Simulation summary

Rh5CuAl6 (space group #71)
functional: vdW-DF3-opt1
remark: doubtful: it includes the strain energy of another functional's geometry
formation energy: -0.9 eV/atom